Simulation summary

compound  space group  method  elastic-constant Debye temperature T$_D$ [K]
FrLuO$_2$ (francium lutetium oxide)  P6$_3$/mmc  GGA-PBEsol  273.9